Computed values

The point defect Vac_Hf (q = 0) in monoclinic HfK2PbSe4 [P2/m] (32-atom cell, from the pure elements) was studied in PET-OMat-S (machine-learned potential), where its formation energy equals 5.88 eV.

Within r2SCAN+rVV10, a neutral Fe-on-Rh antisite (site 2 of 5) in CrFeRh14 [P4/mmm] (32-atom cell, from the pure elements) (remark: doubtful: it includes the strain energy of another functional's geometry) is found to have a formation energy of -0.38 eV.

The point defect In_Sb (q = 0) (4-fold site) in tetragonal Ca2InPd4Sb3 [P-4m2] (30-atom cell, from the pure elements) was studied in DFT-PBEsol, where its formation energy equals 0.08 eV.

The point defect Se_Pt (q = 0) (site 1 of 3) in tetragonal PtSe [P42/m] (32-atom cell, Se-rich) was studied in DFT (LDA) (remark: doubtful: it includes the strain energy of another functional's geometry), where its formation energy equals 0.24 eV.